Computed values

- CsK2At3 (11-20) (P-3m1), t_film = 10.4 Å: r2SCAN meta-GGA ionisation energy 5.3 eV
- SrCu2Se2 (11-20) (P-3m1), t_film = 8.2 Å: WC ionisation energy 3.7 eV
- Mg2GeSe4 (101) (I-42m), t_film = 15.7 Å: HSE06 hybrid DFT ionisation energy 6.8 eV
- MgHg2Zn2Te5 (11-20) (R3m), t_film = 4.5 Å: MS0 ionisation energy 5.5 eV
- CaTiF6, (001) film, about 8 Å thick, with Cl for the outermost F: rev-vdW-DF2 ionisation energy 8.2 eV
- Ba2AuP, (110) film, about 8 Å thick (on the ordered crystal's own axes), with As for the outermost P: HSE06 hybrid DFT ionisation energy 3.1 eV
- KTlCl2 (R3m), (11-20) surface, 4.3 Å film: GGA-PBEsol ionisation energy 5.5 eV
- AgOF (C2/m), (010) surface, 9.6 Å film: r2SCAN meta-GGA ionisation energy 5.7 eV
- InGa2BAs4 (R3m), (11-20) surface, 7.8 Å film: r2SCAN+D3(BJ) ionisation energy 5.1 eV
- cobalt phosphosulfide (010) (P2_1/c), t_film = 5.3 Å: DFT-LDA ionisation energy 5.0 eV
- Sr3GeO (Pnma), (001) surface, 14.1 Å film: PBEsol+D3 ionisation energy 0.5 eV
- Sr2AlBiO6 (I4/m), (100) surface, 11.1 Å film: r2SCAN+rVV10 ionisation energy 6.0 eV
- ZrSeHI (R3m), 2D sheet, 2 monolayers: r2SCAN+D3(BJ) (remark: doubtful) ionisation energy 3.1 eV
- PbSnSe2 (P4/nmm), (101) surface, 8.0 Å film: mBEEF ionisation energy 4.7 eV
- GaAl3P2Sb2 (010) (Cm), t_film = 10.3 Å: HISS ionisation energy 5.8 eV
- InAl4As3Sb2 (100) (C2), t_film = 4.7 Å: r2SCAN meta-GGA ionisation energy 4.9 eV
- sodium peroxide (010) (Immm), t_film = 4.8 Å: HISS ionisation energy 5.2 eV
- MgBe2Se3 (Cc), (010) surface, 11.5 Å film: DFT-LDA ionisation energy 6.0 eV
- zirconium diiodide, sulfur replacing iodine (site 1 of 2) in a sheet, 1/24 substitution: r2SCAN+D3(BJ)-ATM (remark: doubtful) ionisation energy 4.2 eV
- Tl2ZnF4 (001) (I4/mmm), t_film = 6.9 Å: HISS ionisation energy 7.3 eV
- Mg2Cd3Se2Te3 (100) (Imm2), t_film = 4.5 Å: r2SCAN+rVV10 ionisation energy 5.8 eV
- BeZnS2 (Pna21), (100) surface, 9.3 Å film: HSE06 hybrid DFT ionisation energy 6.9 eV
- SnGe3 (Cmcm), (001) surface, 6.3 Å film, hydrogen-capped: optB88-vdW ionisation energy 4.8 eV
- SbAsO3, neutral Sb vacancy in a sheet, 30-atom cell: GGA-PBEsol (remark: doubtful) ionisation energy 6.4 eV